First-principles data

[PBEsol] alpha-MgH2 (P42/mnm), (001) surface, 9.0 Å film: valence band maximum below the vacuum level = 5.4 eV
[revPBE] Zr3GeO8 (I-42m), neutral O vacancy (4-fold site), 24-atom cell, from the pure elements: formation enthalpy = 3.3 eV
[PBEsol] HfGe5N4O6 (Cm, monoclinic) (remark: doubtful): orientationally averaged effective hole mass (harmonic average) = 1.684 mₑ
[HSE06@PBE] ordered Al0.5In0.5P3O9 (P1, triclinic): calculated E_gap = 6.6 eV